Calculated properties

When a neutral Ge vacancy in TiPtGe (space group I-4m2) (under +0.8% of biaxial strain in the (001) plane (on the ordered crystal's own axes), 24-atom cell) is calculated with PBEsol, the average displacement of first-nearest-neighbor atoms away from the defect site is 0.032 Å and the greatest distance moved by any host atom is 0.039 Å.

We ran PBE on the (110) face of chalcopyrite zinc germanium phosphide (space group I-42d, #122) (thickness t = 5.8 Å) (remark: doubtful: it includes the strain energy of another functional's geometry) and found that its specific surface energy is 0.75 J m-2.

We ran r2SCAN on the (10-10) face of wurtzite mercury sulfide (thickness t = 10.8 Å) and found that its specific surface energy is 0.20 J m-2.

We ran PBEsol on a neutral Cs vacancy in CsH2PO4 (space group P21/m) (32-atom cell, from the pure elements) and found that its defect formation enthalpy ΔH_f is 5.49 eV.

We ran HSE06@PBE on the (110) face of monoclinic yttrium niobate (thickness t = 9.6 Å) and found that its electron affinity (EA) is 1.19 eV.

We ran PBE on a neutral Zr-on-Ge antisite in ZrGeO4 (space group Cmmm) (24-atom cell, from the pure elements) (remark: doubtful: it includes the strain energy of another functional's geometry) and found that its defect formation enthalpy ΔH_f is -5.12 eV.

We ran PET-OMat-S (machine-learned potential) on the (10-10) face of C14 TaMn2 (thickness t = 12.3 Å) and found that its specific surface energy is 2.93 J m-2.

When the (11-20) surface of AlCu (space group P-6m2) (9.7 Å film) is calculated with LDA, the density of states N(E) averaged over approximately E_F ± 0.2 eV is 0.293 states/eV per atom.

When Ru2Ni (space group P-3m1, #164) is calculated with MACE-MPA-0 (machine-learned potential), the C44 is 100.9 GPa, the VRH Poisson's ratio is 0.272, the polycrystalline P-wave velocity is 6.212 km s⁻¹, the polycrystalline transverse sound velocity is 3.479 km s⁻¹ and the Debye temperature (elastic) is 488.3 K.

When FeMn (space group Pm-3m, #221) is calculated with PBEsol, the formation enthalpy is 0.09 eV atom⁻¹.

When Co incorporated on the Ru sublattice (Co(Ru)) (site 2 of 2) in NbRu3 (space group P4/mmm, #123) (doped at 1 in 24, biaxially strained by -1.6% in the (001) plane) is calculated with PET-OMat-S (machine-learned potential), the ΔE_sub is -0.11 eV.

We ran WC on Ba3SrS6 (space group Imm2) (remark: doubtful: it includes the strain energy of another functional's geometry) and found that its formation enthalpy is -1.70 eV atom⁻¹.

We ran LDA on the (110) face of zinc-blende Si0.5Ge0.5 (H-terminated 7.9 Å slab) and found that its valence band maximum below the vacuum level is 4.38 eV.

When BaSrHgAs2 (space group P3m1, #156) is calculated with PBE (remark: doubtful: it includes the strain energy of another functional's geometry), the formation enthalpy is -0.78 eV atom⁻¹.

When a neutral Zn vacancy defect (Vac(Zn)) in ordered Mg0.25Zn0.75O (space group Pm-3m, #221) (32-atom supercell) is calculated with PBEsol, the average displacement of first-nearest-neighbor atoms away from the defect site is 0.143 Å and the greatest distance moved by any host atom is 0.146 Å.

When Al substituting for Ge in GeSi2N4 (space group I-42d) (1 in 4) is calculated with PBEsol, the total spin moment per cell is 0.999 μ_B and the largest local spin magnetic moment μ_spin is 0.031 μ_B.

When the (001) face of MgHfTiO5 (space group C2/m, #12) (thickness t = 10.1 Å) is calculated with HSEsol, the valence band maximum below the vacuum level is 6.80 eV.

When a sheet of SnWS4 is calculated with rev-vdW-DF2, the density of states N(E) averaged over approximately E_F ± 0.4 eV is 0.317 states/eV per atom.

We ran PBEsol on the (10-10) face of NiAs-type nickel selenide (thickness t = 12.7 Å) and found that its specific surface energy is 0.66 J m-2.

As measured, TiO2 (rutile, P42/mnm) has an electron affinity of 3.9 eV (approximate). When the (100) face of rutile (titanium dioxide) (thickness t = 6.9 Å) is calculated with LDA, the electron affinity (EA) is 5.81 eV.

We ran WC on neutral antisite P on the Sb sublattice (P(Sb)) in In3NPSb (space group P3m1, #156) (24-atom cell, μ_i = μ_i(pure element)) (remark: doubtful: it includes the strain energy of another functional's geometry) and found that its defect formation enthalpy ΔH_f is -0.72 eV.

When IrNiGe2 (space group Pmn21, #31) is calculated with PET-OMat-S (machine-learned potential) (remark: without LO-TO splitting), the highest phonon wavenumber at q = 0 (without LO–TO splitting) is 273 cm^-1.

We ran LDA on a sheet of In2SeS (space group P3m1) (3 layers) (remark: doubtful) and found that its electron affinity (EA) is 5.30 eV.

As measured, bulk Ga2O3 (α, corundum, R-3c) has a band gap of 5.1 eV. We ran PBE0@PBE on the (0001) face of alpha-gallium(III) oxide (thickness t = 4.5 Å) and found that its calculated bandgap is 4.68 eV.

We ran PBEsol on the (11-20) face of ordered Mg0.25Cd0.25Zn0.5S (space group P3m1, #156) (thickness t = 9.8 Å) and found that its calculated smallest direct gap is 2.274 eV.

We ran LDA on ordered Cd0.5Zn0.5O (space group P-4m2, #115) and found that its a is 3.312 Å and its length of lattice vector c is 4.858 Å.

We ran PET-OMAD-S+D3(BJ) (machine-learned potential) on ordered W0.5Mo0.5Se1.5Te0.5 (space group Pmn21, #31) and found that its VRH shear modulus G is 32.00 GPa, its Young's modulus E in the Hill approximation is 83.36 GPa and its VRH Poisson's ratio is 0.302.

We ran PBEsol on ordered Hg0.5Zn0.5Se (space group P3m1, #156) and found that its bulk modulus B is 56 GPa.

When ordered Mg0.6Zn0.4O (space group C2/m, #12) is calculated with mBJ, the calculated largest spacing between adjacent energy levels near the Fermi level is 4.446 eV and the calculated HOMO-LUMO gap is 4.446 eV.

We ran PET-OMat-S (machine-learned potential) on the (100) face of FeB-type hafnium monosilicide (thickness t = 6.8 Å) and found that its specific surface energy is 2.31 J m-2.

When a neutral Si vacancy defect (Vac(Si)) (next to 5 Si and 5 W) in NbW2Si6 (space group C2/m, #12) (27-atom supercell) is calculated with PBE, the density of states N(E) averaged over approximately E_F ± 0.4 eV is 0.364 states/eV per atom.

We ran PBE on the (11-20) face of PbSiC2 (space group P3m1, #156) (thickness t = 8.5 Å) and found that its specific surface energy is 0.93 J m-2.